First-principles data

We ran r2SCAN+rVV10 on SiH3(NSi2H6) adsorbed on a full inhibitor layer of aniline (bound by aniline → C6H6N* + ½ H2; 2.7 per nm²) on bare W(110) (1.48 nm² cell) (remark: it binds more strongly between the inhibitors) and found that its minimum interatomic distance between Si of the adsorbed molecule and C of the inhibitor layer is 3.47 Å, its precursor Si height above the top non-hydrogen atom of the undisturbed layer is -0.1 Å and its adsorbate net charge from Bader analysis is -0.02 e.